Calculated properties

BLYP predicts that orthorhombic NaLi₂Nb₃Rh₃In₃ [Imm2] (remark: doubtful: it includes the strain energy of another functional's geometry) has an energy of mixing from LiNbRhIn and NaNbRhIn in the F-43m structure of 5.121 meV/atom.